Crystal; Symmetry; Functional; Magnetic moment [Bohr magnetons per atom]
BaCrO4Sr; P21/m; r2SCAN+U; 0.0
CoIrMn4Si2; P-4m2; DFT-r2SCAN; 0.6